Computed values

Q: What does DFT (r2SCAN) give for Sr10Fe10O29 (Pmmm)?
A: The formation energy is -2.30 eV per atom.

Q: What does r2SCAN+rVV10 give for SrTe₂S (P4̄2₁m)?
A: The volume is 30.4 Å³ per atom.

Task: estimate the r2SCAN+rVV10 result for CsCl-type LaZn (Pm3̄m).
Answer: net magnetic moment 0.00 μB per atom

Task: estimate the DFT (r2SCAN) result for VNiB (Cmcm).
Answer: shear modulus 163 GPa and Young's modulus 405 GPa

Q: What does r2SCAN+rVV10 give for TlSb (P6₃mc)?
A: The shear modulus is 17 GPa and the Young's modulus is 44 GPa.

Q: What does DFT (r2SCAN) give for Mn₅Al₂Ge (I4/mmm)?
A: The largest atomic moment is 3.81 μB, the magnetisation is 0.00 T, the size of the spin polarisation at Fermi level is 0.00 % and the lead of parallel spins over the best other order is -83 meV per magnetic atom.

Q: What does DFT (r2SCAN) give for Rb₂₄La₇TiSb₁₆O₄₈ (C2/m) (remark: the magnetic order is undecided)?
A: The net magnetic moment is 0.01 μB per atom.

Q: What does DFT (r2SCAN) give for TiO₂-II?
A: The density is 4.33 g/cm³, the energy above competing phases is 8 meV/atom and the cohesive energy is 6.76 eV/atom.
As measured, it has a density of 4.33 g/cm³ (columbite TiO2-II). As measured, TiO2 (phase not stated) has a cohesive energy of 458 kcal/mol (experimental atomization energy).

Task: estimate the r2SCAN+U ΔSCF, scaled to measurement result for langasite-type La₃Ga₅ZrO₁₄.
Answer: estimated energy of Ce³⁺'s lowest 4f-5d absorption 3.60 eV

Q: What does DFT (r2SCAN) give for Sc₄CuS₂ (Cmcm)?
A: The calculated band gap is 0.00 eV.

Task: estimate the DFT-PBEsol result for Sc₂Zr₃C₄ (C2/m).
Answer: density 5.36 g/cm³, energy above competing phases 18 meV/atom and states at Fermi level 0.49 per eV per atom

Q: What does hybrid DFT (HSE06) give for Na₆UMo₄O₁₈ (P1̄)?
A: The calculated least direct gap is 4.26 eV.

Q: What does r2SCAN+rVV10 give for LaPrCr₂O₆ (Pmc2₁)?
A: The volume is 11.6 Å³ per atom.

Q: What does DFT (r2SCAN) give for Y2Pt2In (P4/mbm) (remark: with spin-orbit coupling)?
A: The energy above competing phases is 37 meV/atom.

Task: estimate the r2SCAN+rVV10 result for Sr3In11 (Immm).
Answer: shear modulus 14 GPa and Young's modulus 38 GPa

Q: What does DFT (r2SCAN) give for the (11-2) surface of ScHf5N4 (C2/m)?
A: The work function is 3.23 eV.

Q: What does TASK give for tetragonal LaVO₄?
A: The calculated excess of the least direct gap over the band gap in TASK is 0.06 eV.

Task: estimate the r2SCAN+rVV10 result for Hf₇N₈ (P1̄).
Answer: shear modulus 172 GPa and Young's modulus 422 GPa

Q: What does DFT (r2SCAN) give for SrRh2Ge2 (I4/mmm)?
A: The formation energy is -0.85 eV per atom.

Q: What does hybrid DFT (HSE06) give for Ag₃Hg₂In₃Te₈ (P4̄)?
A: The calculated band gap is 0.52 eV.

Task: estimate the a fit to the RPA's screening (on r2SCAN's bands) result for Zr₃SnO₈ (P2).
Answer: inverse range of the screening 1.44 Å⁻¹

Q: What does derived from HSE06, and from the study of self-trapping (r2SCAN, with the carrier's self-interaction removed), with any spin-orbit correction give for LiZnBO₃ (Cc)?
A: The calculated band gap, with any spin-orbit shift, less the depth of the self-trapped hole's level is 3.83 eV.

Q: What does a learned potential, harmonic, on a structure that the potential relaxed and DFT didn't give for VO (Pmmn)?
A: The lowest optical phonon at Γ (negative if imaginary) by a learned potential is 429 cm⁻¹, the highest phonon at Γ without the LO shift by a learned potential is 429 cm⁻¹, the lowest phonon among the waves that double the cell (negative if imaginary) by a learned potential is 133 cm⁻¹, the most imaginary phonon (negative, or 0 if there is none) by a learned potential is 0 cm⁻¹, the top of the phonon spectrum by a learned potential is 502 cm⁻¹ and the mean phonon frequency by a learned potential is 329 cm⁻¹.

Task: estimate the DFT (r2SCAN) result for interstitial He (Heᵢ) in Hf₅O₂N₅ (C2/m) (remark: in a cell of 24 atoms).
Answer: binding energy of one added He atom -2.36 eV and volume that one added He atom takes up 3.4 Å³

Q: What does DFT (r2SCAN) give for the (100) surface of Sc2Ir5AlB2 (P4/mbm)?
A: The surface energy is 2.69 J/m².

Q: What does r2SCAN+U give for Co₁₅Sn(CO₃)₁₆ (R3̄)?
A: The shear modulus is 55 GPa and the Young's modulus is 145 GPa.

Task: estimate the DFT (r2SCAN) result for ZrIn (P4/mmm) (remark: −0.44 eV on another face).
Answer: adsorption energy of H by r2SCAN -0.78 eV

Q: What does the study of adsorption in HSE06+D4 (starting from r2SCAN's structures) give for the Sn₅Se₇ (001) surface (C2/m) (remark: on one of two sides that nearly tie)?
A: The adsorption energy of CO by HSE06+D4 is -0.32 eV.

Task: estimate the r2SCAN+rVV10 result for TbSbTe (P4/nmm).
Answer: volume 27.9 Å³ per atom

Q: What does DD-r2SCANH with spin-orbit coupling give for Sr₂SF₂ (P3̄m1)?
A: The calculated band gap is 5.98 eV.

Task: estimate the DFT (r2SCAN) result for ThSbSe (P4/nmm).
Answer: shear modulus 40 GPa and Young's modulus 103 GPa

Q: What does DFT (r2SCAN) give for a dilute Pb impurity in Hf₄BN₃ (Pm3̄m)?
A: The heat of solution of Pb is 5.62 eV, the heat of solution of Pb at saturation is 5.74 eV and the change of volume by one atom of Pb is 11.9 Å³.